{"compound": "InCrBr3", "space_group": "P21/c", "method": "HSE06", "theoretical E_g (direct) [eV]": 2.45}
{"compound": "TaNbSn", "space_group": "I4mm", "method": "r2SCAN", "second-order elastic constant C11 [GPa]": 254, "second-order elastic constant C12 [GPa]": 134, "second-order elastic constant C13 [GPa]": 112, "second-order elastic constant C33 [GPa]": 308, "second-order elastic constant C44 [GPa]": 94.7, "second-order elastic constant C66 [GPa]": 110}